crystal; case; functional; remark; In 3d chemical shift relative to the same atom in the absence of the defect [eV]
a-HfO2/a-In3GaZn2O8 stack; "In atom (bonded to 5 O at 2.02 to 2.20 Å; 2.9 Å from the defect's centre; 1.1 Å into the amorphous In3GaZn2O8 from the interface) at interstitial O (charge 0; 1.0 Å into the amorphous HfO2 from the interface) in a stack"; HSE06 ΔSCF; "atoms' shifts narrowly missed their lab check; one small model of the interface"; -0.04